tetragonal Ba<sub>2</sub>CuAuO<sub>4</sub> (P4/mmm), (100)-plane biaxial strain: -3% by PBEsol => net magnetization 0.04 μ_B/atom
tetragonal FeRh<sub>2</sub>In (P4/mmm), -3% axial strain in the [100] direction by r2SCAN => net magnetization 1.15 μ_B/atom
orthorhombic Cs<sub>2</sub>Ni<sub>2</sub>CoS<sub>4</sub> (Fmmm) by r²SCAN+rVV10 => net magnetization 0.11 μ_B/atom
rhombohedral InCrO<sub>2</sub> (R-3m), (11-20)-plane biaxial strain: +0.5% by HLE17 => net magnetization 0.76 μ_B/atom
Co4Rh (I4/m), +1% biaxial strain in the (001) plane by PBEsol => net magnetization 1.51 μ_B/atom
Cu3InFe2S6 (C2) by r2SCAN (remark: not the ground state) => net magnetization 0.74 μ_B/atom
orthorhombic Co<sub>2</sub>CuAl (Fmmm) by OFR2 => net magnetization 0.62 μ_B/atom
rhombohedral Ta<sub>3</sub>MnS<sub>8</sub> (R-3m) by HSE06 => net magnetization 0.42 μ_B/atom
trigonal TiCr<sub>2</sub>CN<sub>2</sub> (P3m1) by r²SCAN+rVV10 => net magnetization 0.11 μ_B/atom
monoclinic Na<sub>2</sub>TiCrS<sub>4</sub> (P2/m) by r²SCAN+SOC => net magnetization 0.50 μ_B/atom
orthorhombic MnO (manganese(II) oxide) (Cmc2<sub>1</sub>) by HSE12s (remark: doubtful: it relaxed to a cell whose proportions differ from the given one's by over 8%) => net magnetization 0.00 μ_B/atom
tetragonal Fe<sub>2</sub>Ni<sub>3</sub>Pt (P4/mmm) by HSEsol (remark: doubtful: it relaxed to a cell whose proportions differ from the given one's by over 8%) => net magnetization 1.60 μ_B/atom
trigonal CoAs<sub>2</sub>O<sub>6</sub> (P-31m) by EV93 (remark: not the ground state) => net magnetization 0.33 μ_B/atom
TiVS4 (P2/m), on the lattice of HfVS4 by HSE06+D3(BJ) => net magnetization 0.17 μ_B/atom
cubic VRuCuZn (F-43m) by PBEsol => net magnetization 0.13 μ_B/atom
trigonal Mn<sub>5</sub>Ge (P-3m1) by WC => net magnetization 2.55 μ_B/atom
CuSiO3 (Pmma), +1.5% uniaxial strain along [010] by LDA+U (remark: not the ground state) => net magnetization 0.20 μ_B/atom
orthorhombic RuCoAl (Cmcm) by optB88-vdW => net magnetization 0.66 μ_B/atom
orthorhombic Lu<sub>2</sub>MnCo<sub>2</sub> (Immm), at the lattice parameters of Y<sub>2</sub>MnCo<sub>2</sub> by PBEsol => net magnetization 0.64 μ_B/atom
tetragonal GdFe<sub>2</sub>Si<sub>2</sub> (I4/mmm) by LDA+U => net magnetization 1.42 μ_B/atom
rhombohedral EuSnSeTe (R-3m) by HISS => net magnetization 1.75 μ_B/atom
rhombohedral Ca<sub>2</sub>Rh<sub>3</sub>Li (R-3m) by HSE06 => net magnetization 0.25 μ_B/atom
tetragonal WFe<sub>2</sub>Ni (P4/mmm) by r2SCAN => net magnetization 0.51 μ_B/atom
tetragonal Ag<sub>2</sub>CoSnS<sub>4</sub> (I-42m), +1.6% (100) biaxial strain, out-of-plane dimension fixed by HISS => net magnetization 0.00 μ_B/atom